We ran harmonic transition-state theory on r2SCAN+rVV10//rev-vdW-DF2 on the reaction Rh(cod)(Cp)* + O* → Rh(cod)* + cyclo[CH(O)CHCHCHCH]* on Rh(111) (cod: 1,5-cyclooctadiene) (remark: the same calculation in rev-vdW-DF2 missed its lab check on barriers; the energy of spin polarization is rev-vdW-DF2's; only an estimate, as no saddle converged; the slab's lower magnetic state isn't used) and found that its log10 of the forward rate constant in s⁻¹ (200 °C, per site at unit coverages) is 1.2, its log10 of the forward rate constant in s⁻¹ (300 °C, per site at unit coverages) is 3.2, its log10 of the forward rate constant in s⁻¹ (400 °C, per site at unit coverages) is 4.6 and its log10 of the backward rate constant in s⁻¹ (300 °C, per site at unit coverages) is -5.9. When *C2H4 → *CH2CH + *H on CoSi2(111) (Si-terminated) is calculated with harmonic transition-state theory on rev-vdW-DF2 (remark: this method missed its lab check on barriers), the log10 of the forward rate constant in s⁻¹ (200 °C) is 4.5, the log10 of the forward rate constant in s⁻¹ (300 °C) is 5.9, the log10 of the forward rate constant in s⁻¹ (400 °C) is 7.0, the log10 of the backward rate constant in s⁻¹ (300 °C, per site at unit coverages) is 3.4 and the log10 of the reaction probability per collision from the gas (300 °C) is -4.7. We ran harmonic transition-state theory on r2SCAN+rVV10//rev-vdW-DF2 on the ligand detachment step from Zn(C2H5)(hfac)* to Zn(C2H5)* + hfac* at the Cu(111) surface (hfac: hexafluoroacetylacetonate) (remark: the same calculation in rev-vdW-DF2 missed its lab check on barriers) and found that its log10 of the forward rate constant in s⁻¹ (200 °C) is 10.0, its log10 of the forward rate constant in s⁻¹ (300 °C) is 10.5, its log10 of the forward rate constant in s⁻¹ (400 °C) is 10.8, its log10 of the backward rate constant in s⁻¹ (300 °C, per site at unit coverages) is 11.5 and its log10 of the reaction probability per collision from the gas (300 °C) is 0.0. We ran harmonic transition-state theory on optB88-vdW//rev-vdW-DF2 on surface decomposition of WO2I* to WO2* + I* on the Si termination of tetragonal-phase WSi2(112) (remark: the same calculation in rev-vdW-DF2 missed its lab check on barriers) and found that its log10 of the forward rate constant in s⁻¹ (200 °C) is 10.5, its log10 of the forward rate constant in s⁻¹ (300 °C) is 10.8 and its log10 of the forward rate constant in s⁻¹ (400 °C) is 11.0. When SiH2Cl2* dissociation to SiHCl2* and H* on the Co/Si-terminated CoSi(100) surface at a preadsorbed Cl coverage of 8.5 nm⁻² (1.17 nm² cell) is calculated with harmonic transition-state theory on optB88-vdW//rev-vdW-DF2 (remark: the same calculation in rev-vdW-DF2 missed its lab check on clean surfaces' barriers; the surface itself rearranges; it may split as it lands; getting through the layer probably has a higher barrier), the log10 of the forward rate constant in s⁻¹ (200 °C) is -2.8, the log10 of the forward rate constant in s⁻¹ (300 °C) is -0.3 and the log10 of the forward rate constant in s⁻¹ (400 °C) is 1.4. When the splitting of surface-bound MoNI into surface-bound MoI and one nitrogen adatom on the (001) face of beta-Mo2N terminated by molybdenum and nitrogen is calculated with harmonic transition-state theory on RPBE//rev-vdW-DF2 (remark: the barrier may be far too high, as the path may not begin at the reactant's lowest pose), the log10 of the forward rate constant in s⁻¹ (200 °C) is -3.4, the log10 of the forward rate constant in s⁻¹ (300 °C) is -0.6, the log10 of the forward rate constant in s⁻¹ (400 °C) is 1.4 and the log10 of the backward rate constant in s⁻¹ (300 °C, per site at unit coverages) is 6.4. When the reaction dmpd* → CH3C(CH)CHC(CH2)CH3* + H* on Ru(10-15) (dmpd: 2,4-dimethylpentadienyl) is calculated with harmonic transition-state theory on optB88-vdW//rev-vdW-DF2 (remark: the same calculation in rev-vdW-DF2 missed its lab check on barriers), the log10 of the forward rate constant in s⁻¹ (200 °C) is 5.9, the log10 of the forward rate constant in s⁻¹ (300 °C) is 7.3, the log10 of the forward rate constant in s⁻¹ (400 °C) is 8.2 and the log10 of the backward rate constant in s⁻¹ (300 °C, per site at unit coverages) is 9.8. We ran harmonic transition-state theory on optB88-vdW//rev-vdW-DF2 on decomposition of adsorbed AlH(CH3)Cl to adsorbed AlHCl and adsorbed CH3 on Al-terminated θ-CuAl2(001) (remark: the same calculation in rev-vdW-DF2 missed its lab check on barriers) and found that its log10 of the forward rate constant in s⁻¹ (200 °C) is 5.7, its log10 of the forward rate constant in s⁻¹ (300 °C) is 6.8, its log10 of the forward rate constant in s⁻¹ (400 °C) is 7.6, its log10 of the backward rate constant in s⁻¹ (300 °C, per site at unit coverages) is 7.8 and its log10 of the reaction probability per collision from the gas (300 °C) is 0.0. When the reaction NBN* → BN* + N* on Mo(110) is calculated with harmonic transition-state theory on optB88-vdW//rev-vdW-DF2 (remark: the same calculation in rev-vdW-DF2 missed its lab check on barriers), the log10 of the forward rate constant in s⁻¹ (200 °C) is 3.1, the log10 of the forward rate constant in s⁻¹ (300 °C) is 4.9, the log10 of the forward rate constant in s⁻¹ (400 °C) is 6.2 and the log10 of the backward rate constant in s⁻¹ (300 °C, per site at unit coverages) is 2.4. We ran harmonic transition-state theory on RPBE//rev-vdW-DF2 on the reaction AlH(Me-amd)* → Al(Me-amd)* + H* on Al/Rh-terminated RhAl(110) (Me-amd: N,N'-dimethylacetamidinate) and found that its log10 of the forward rate constant in s⁻¹ (200 °C) is 12.9, its log10 of the forward rate constant in s⁻¹ (300 °C) is 12.9, its log10 of the forward rate constant in s⁻¹ (400 °C) is 13.0 and its log10 of the backward rate constant in s⁻¹ (300 °C, per site at unit coverages) is 12.6. We ran harmonic transition-state theory on optB88-vdW//rev-vdW-DF2 on CH3NH* → CH3* + NH* on N/Ti-terminated TiN(100) (remark: the same calculation in rev-vdW-DF2 missed its lab check on barriers) and found that its log10 of the forward rate constant in s⁻¹ (200 °C) is -11.3, its log10 of the forward rate constant in s⁻¹ (300 °C) is -7.0, its log10 of the forward rate constant in s⁻¹ (400 °C) is -4.0 and its log10 of the backward rate constant in s⁻¹ (300 °C, per site at unit coverages) is -3.5. When the dissociation of adsorbed BHCl into adsorbed BCl and H on W(110) is calculated with harmonic transition-state theory on r2SCAN+rVV10//rev-vdW-DF2 (remark: the same calculation in rev-vdW-DF2 missed its lab check on barriers), the log10 of the forward rate constant in s⁻¹ (200 °C) is 11.3, the log10 of the forward rate constant in s⁻¹ (300 °C) is 11.5, the log10 of the forward rate constant in s⁻¹ (400 °C) is 11.7 and the log10 of the backward rate constant in s⁻¹ (300 °C, per site at unit coverages) is 8.9. We ran harmonic transition-state theory on optB88-vdW//rev-vdW-DF2 on the reaction Al(CH2CHCH2)I2* → Al(CH2CHCH2)I* + I* on Al/Ir-terminated IrAl(110) (remark: the same calculation in rev-vdW-DF2 missed its lab check on barriers) and found that its log10 of the forward rate constant in s⁻¹ (200 °C) is 10.0, its log10 of the forward rate constant in s⁻¹ (300 °C) is 10.4, its log10 of the forward rate constant in s⁻¹ (400 °C) is 10.6, its log10 of the backward rate constant in s⁻¹ (300 °C, per site at unit coverages) is 10.3 and its log10 of the reaction probability per collision from the gas (300 °C) is 0.0. We ran harmonic transition-state theory on optB88-vdW//rev-vdW-DF2 on the elementary step SiBr3I* → SiBr3* + I* on Si-terminated MoSi2(10-11) (hexagonal phase) (remark: the same calculation in rev-vdW-DF2 missed its lab check on barriers; the surface itself rearranges) and found that its log10 of the forward rate constant in s⁻¹ (200 °C) is 10.2, its log10 of the forward rate constant in s⁻¹ (300 °C) is 10.6, its log10 of the forward rate constant in s⁻¹ (400 °C) is 10.9, its log10 of the backward rate constant in s⁻¹ (300 °C, per site at unit coverages) is 0.6 and its log10 of the reaction probability per collision from the gas (300 °C) is -0.8. We ran harmonic transition-state theory on optB88-vdW//rev-vdW-DF2 on the dissociation of adsorbed NH2 into adsorbed NH and H on Pt(111) (remark: the same calculation in rev-vdW-DF2 missed its lab check on barriers) and found that its log10 of the forward rate constant in s⁻¹ (200 °C) is 1.9, its log10 of the forward rate constant in s⁻¹ (300 °C) is 3.9, its log10 of the forward rate constant in s⁻¹ (400 °C) is 5.3 and its log10 of the backward rate constant in s⁻¹ (300 °C, per site at unit coverages) is 2.3. We ran harmonic transition-state theory on rev-vdW-DF2 on cyclo[CH(SiCl)CHCHCHCH]* → Cp(ads) + SiCl* on the Si-terminated (10-12) surface of NbSi2 (remark: this method missed its lab check on barriers; the barrier may be too low, as DFT didn't follow the whole path) and found that its log10 of the forward rate constant in s⁻¹ (200 °C) is 8.3, its log10 of the forward rate constant in s⁻¹ (300 °C) is 9.3, its log10 of the forward rate constant in s⁻¹ (400 °C) is 10.0 and its log10 of the backward rate constant in s⁻¹ (300 °C, per site at unit coverages) is 5.7. We ran harmonic transition-state theory on r2SCAN+rVV10//rev-vdW-DF2 on the reaction Al(N(CH3)2)(MeCp)* → Al(N(CH3)2)* + (MeCp)* on Al/Sc-terminated Al3Sc(111) (remark: the same calculation in rev-vdW-DF2 missed its lab check on barriers; the surface itself rearranges) and found that its log10 of the forward rate constant in s⁻¹ (200 °C) is 8.7, its log10 of the forward rate constant in s⁻¹ (300 °C) is 9.4, its log10 of the forward rate constant in s⁻¹ (400 °C) is 9.8 and its log10 of the backward rate constant in s⁻¹ (300 °C, per site at unit coverages) is 6.1. We ran harmonic transition-state theory on optB88-vdW//rev-vdW-DF2 on the elementary step Al(CH3)2Cl2* + Ti(CH3)Cl2* → Ti(CH3)2Cl2* + Al(CH3)Cl2* on the Al-terminated (110) surface of γ-TiAl (remark: the same calculation in rev-vdW-DF2 missed its lab check on barriers; only an estimate, as no saddle converged) and found that its log10 of the forward rate constant in s⁻¹ (200 °C, per site at unit coverages) is 3.2, its log10 of the forward rate constant in s⁻¹ (300 °C, per site at unit coverages) is 4.6, its log10 of the forward rate constant in s⁻¹ (400 °C, per site at unit coverages) is 5.6 and its log10 of the backward rate constant in s⁻¹ (300 °C, per site at unit coverages) is 1.9. When the dissociation of adsorbed CH2CHCHCH2 into adsorbed CH2CHCCH2 and H on Ir(211) is calculated with harmonic transition-state theory on optB88-vdW//rev-vdW-DF2 (remark: the same calculation in rev-vdW-DF2 missed its lab check on barriers), the log10 of the forward rate constant in s⁻¹ (200 °C) is 3.8, the log10 of the forward rate constant in s⁻¹ (300 °C) is 5.4, the log10 of the forward rate constant in s⁻¹ (400 °C) is 6.5, the log10 of the backward rate constant in s⁻¹ (300 °C, per site at unit coverages) is 7.3 and the log10 of the reaction probability per collision from the gas (300 °C) is 0.0. We ran harmonic transition-state theory on RPBE//rev-vdW-DF2 on the reaction cyclo[CH(SiH3)CHCHCHCH]* → (Cp)* + SiH3* on Si/Ti-terminated C54-TiSi2(131) (axes a < b < c) and found that its log10 of the forward rate constant in s⁻¹ (200 °C) is 7.7, its log10 of the forward rate constant in s⁻¹ (300 °C) is 8.7, its log10 of the forward rate constant in s⁻¹ (400 °C) is 9.4, its log10 of the backward rate constant in s⁻¹ (300 °C, per site at unit coverages) is -5.0 and its log10 of the reaction probability per collision from the gas (300 °C) is -4.8. We ran harmonic transition-state theory on r2SCAN+rVV10//rev-vdW-DF2 on the elementary step Ta(CH3O)3(NH2)(ad) → Ta(CH3O)3(ad) + NH2(ad) on ε-TaN(10-11) terminated by N atoms (remark: the same calculation in rev-vdW-DF2 missed its lab check on barriers) and found that its log10 of the forward rate constant in s⁻¹ (200 °C) is 5.7, its log10 of the forward rate constant in s⁻¹ (300 °C) is 7.3, its log10 of the forward rate constant in s⁻¹ (400 °C) is 8.5 and its log10 of the backward rate constant in s⁻¹ (300 °C, per site at unit coverages) is 4.6. We ran harmonic transition-state theory on r2SCAN+rVV10//rev-vdW-DF2 on Si2H6* → SiH3SiH2* + H* on the Sc/Si-terminated ScSi(010) surface (lattice constants c < a < b) (remark: the same calculation in rev-vdW-DF2 missed its lab check on barriers) and found that its log10 of the forward rate constant in s⁻¹ (200 °C) is 10.7, its log10 of the forward rate constant in s⁻¹ (300 °C) is 11.1, its log10 of the forward rate constant in s⁻¹ (400 °C) is 11.4, its log10 of the backward rate constant in s⁻¹ (300 °C, per site at unit coverages) is 7.7 and its log10 of the reaction probability per collision from the gas (300 °C) is 0.0. When the reaction ZrCl* → Zr* + Cl* on Si-terminated ZrSi2(021) (axes c < a < b) is calculated with harmonic transition-state theory on RPBE//rev-vdW-DF2, the log10 of the forward rate constant in s⁻¹ (200 °C) is -5.3, the log10 of the forward rate constant in s⁻¹ (300 °C) is -2.2, the log10 of the forward rate constant in s⁻¹ (400 °C) is -0.1 and the log10 of the backward rate constant in s⁻¹ (300 °C, per site at unit coverages) is 6.3. We ran harmonic transition-state theory on r2SCAN+rVV10//rev-vdW-DF2 on *AlH(CH3)Cl → *Al(CH3)Cl + *H on RuAl(100) (Al-terminated) (remark: the same calculation in rev-vdW-DF2 missed its lab check on barriers) and found that its log10 of the forward rate constant in s⁻¹ (200 °C) is 1.0, its log10 of the forward rate constant in s⁻¹ (300 °C) is 3.2, its log10 of the forward rate constant in s⁻¹ (400 °C) is 4.8, its log10 of the backward rate constant in s⁻¹ (300 °C, per site at unit coverages) is 11.3 and its log10 of the reaction probability per collision from the gas (300 °C) is 0.0.